Calculated properties

SevenNet-l3i5 (machine-learned potential) predicts that Al₄Ni₂Ti₃ (C222) (remark: without LO-TO splitting) has a highest zone-center phonon frequency of 344 cm⁻¹. PBE gives LiC (Immm) a static dielectric constant of 6.4. LDA predicts that PdNiGe (P63/mmc) has a volume of 13.0 Å³ per atom. PBEsol predicts that Ga₂La (P6/mmm) has a density of states within about 0.2 eV of the Fermi level of 0.548 states/eV per atom and a mean Fermi velocity of 4.595 10⁵ m/s. PBEsol gives AlCrF₅ (Immm) a density of 3.436 g/cm³, a mean distance to the nearest neighbour of 1.831 Å, a lattice constant a of 3.628 Å, a lattice constant b of 6.199 Å, a lattice constant c of 7.476 Å and a mean distance from the Al site to its 6 nearest neighbours of 1.815 Å. PBEsol predicts that HgZnTe2 (R3m) (+2% biaxial strain in the (11-20) plane) has a lattice constant c of 44.62 Å, a density of 6.769 g/cm³, a mean distance to the nearest neighbour of 2.719 Å, a shortest distance from Hg to its first shell of neighbours of 2.802 Å, a longest distance from Hg to its first shell of neighbours of 2.831 Å and a strain normal to the (11-20) plane of -1.625 %. r2SCAN gives MnCd4S5 (P3m1) a net magnetic moment of 0.50 μB per atom. PBE gives Cr₈GeSi₁₃ (Cm) a net magnetic moment of 0.07 μB per atom. PBE gives Sr2HfTiO6 (I4/m) (+3.6% biaxial strain in the (001) plane, other dimensions held) (remark: doubtful) a hole mass (harmonic mean over directions) of 1.669 m_e. HSE06@PBE gives TaLaMg₂O₆ (R3̄) (+2% (0001) biaxial strain, out-of-plane dimension fixed) a calculated smallest direct gap of 5.888 eV. PET-MAD-S 1.6 (machine-learned potential) predicts that ScGa₆InN₈ (P4̄2m) has an elastic constant C44 of 123.9 GPa. r2SCAN predicts that a sheet of Ni₃VTe₈ (biaxial in-plane strain ε = +2.25%) has a density of states within about 0.2 eV of the Fermi level of 0.395 states/eV per atom, a spin polarisation near the Fermi level of 31.89 % and a largest spin moment on one atom of 1.701 μB. r2SCAN+SOC gives CuMg₆Sb (Amm2) (remark: doubtful: it includes the strain energy of another functional's geometry) a formation energy of -0.02 eV per atom. optB88-vdW predicts that SnZn₂SiO₆ (R3) (+3% (0001) biaxial strain) has a hole mass (harmonic mean over directions) of 3.396 m_e. HSE06 gives hexagonal gallium monosulfide a calculated band gap of 2.25 eV. Experimentally, it has a band gap of 2.5 eV. r2SCAN predicts that HfZrO₄ (I4̄m2) (+3% (001) biaxial strain) has a mean electron effective mass of 0.63 electron masses. PBEsol predicts that Ga₅In₅CoLa₂ (I4̄m2) has a density of states within about 0.4 eV of the Fermi level of 0.390 states/eV per atom. PET-MAD-S 1.6 (machine-learned potential) predicts that Mg₃SeTe₂ (Imm2) (uniaxial strain ∥ [100]: +3%) has a volume of 31.4 Å³ per atom. PBEsol predicts that Ba₅As₃H (P6₃/mcm) has a hole mass (harmonic mean over directions) of 0.194 m_e. PET-OMAD-S+D3(BJ) (machine-learned potential) predicts that TaAlPb₂O₆ (P4/mmm) (-0.5% (001) biaxial strain) has a volume of 11.9 Å³ per atom. PBEsol predicts that MgZn2-type Fe₂Hf has a formation energy of -0.36 eV per atom. SCAN predicts that WMo3 (P2/m) (+2.4% uniaxial strain along [001]) has a density of states within about 0.2 eV of the Fermi level of 0.504 states/eV per atom and a mean Fermi velocity of 7.778 10⁵ m/s. r2SCAN+rVV10 gives B2 RhMn a net magnetic moment of 2.09 μB per atom. SCAN predicts that PtMn (P4/mmm) (remark: doubtful: the run may have ended in a false, metastable or unconverged electronic or spin state) has a density of states within about 0.4 eV of the Fermi level of 0.368 states/eV per atom and a largest spin moment on one atom of 3.900 μB. As measured, PtMn (P4/mmm) has an ordered moment of 4.3 μB (tetragonal, for Mn, 290 K). PET-OMat-S (machine-learned potential) gives PbZnNi₄ (P6̄m2) a formation energy of 0.11 eV per atom. PBEsol predicts that CaTeO4 (Cmcm) has a mean electron effective mass of 0.48 electron masses. MACE-MPA-0 (machine-learned potential) predicts that Ge₆TeSe₅ (Cm) has a volume of 24.4 Å³ per atom. PBEsol predicts that AlN (aluminium nitride) (P6₃/mmc) has a transverse speed of sound in a polycrystal of 6.862 km/s and an elastic Debye temperature of 1107 K. Experiment gives AlN (wurtzite, P63mc) a transverse speed of sound of 6333 m/s and a Debye temperature of 950 K (0 K, calorimetric). MACE-MPA-0 (machine-learned potential) gives Pb2ZrGeN4 (Cm) (at 15 GPa) a volume of 14.4 Å³ per atom. SCAN predicts that WGeSi (I4mm) (+3% (001) biaxial strain, out-of-plane dimension fixed) has a density of states within about 0.2 eV of the Fermi level of 0.102 states/eV per atom. PET-OMAD-S (machine-learned potential) predicts that In2TeS (R-3m) has an elastic constant C44 of 20.87 GPa. PET-MAD-S 1.6 (machine-learned potential) gives PbK₂IF₆ (Fm3̄m) a lowest optical phonon at the zone centre (negative if imaginary) of -106.8 cm⁻¹.